{"formula": "Rh", "xc": "DFT (PBE)", "electronic density of states near the Fermi level (within about 0.4 eV) [states/eV per atom]": 1.284}
{"formula": "Bi3AsSb4Se6Te6", "sg": "Pm", "xc": "PBE+D3(BJ)", "remark": "doubtful: the gap is so narrow that the bands may be inverted", "directionally averaged hole effective mass (harmonic mean) [mₑ]": 0.128}
{"formula": "anatase (TiO2)", "case": "(110) surface plane, 4.0 Å film", "xc": "PBEsol+U", "surface energy per unit area [J m-2]": 1.73, "measured": "TiO2 (anatase, I41/amd): mean surface energy = 0.7 J/m²"}
{"formula": "RuFe2Ni", "sg": "P4/mmm", "xc": "DFT (r2SCAN)", "theoretical band gap [eV]": 0.00}